Simulation summary

With r²SCAN+rVV10, we obtain for a Si_Cu⁰ center (next to 2 Cu and 1 Si) in calcium copper silicide Ca₃Cu₄Si₂ (C2/m) (27-atom supercell, elemental reference states) a defect formation energy of -1.02 eV.

With HSE06 hybrid DFT, we obtain for a Ga_Sn⁰ center in In-Ga-Sn compound In₆GaSn₂ (C2/m) (27-atom supercell, elemental reference states) (remark: doubtful: it includes the strain energy of another functional's geometry) a defect formation energy of 0.03 eV.